Calculated properties

Compound, Case, Functional, Remark, "Integrated IR absorption intensity per cell, summed over both in-plane polarisations [km/mol]"
amorphous SiO₂ with 4.1 OH/nm², "band of the twist of CH2 bonded to C and Si (mixed with the rock of CH3 bonded to C; the lower in wavenumber of 2 such; one mode per cell) at the reacting site after the step O-H* + Si(nPr)Cl3 → O-Si(nPr)Cl2* + HCl, slab model with a cell area of 1.5 nm²", PBEsol, "not checked against measurements; one small patch, and a learned potential made the glass; the product may have lower forms; rough, from few k-points", 6.5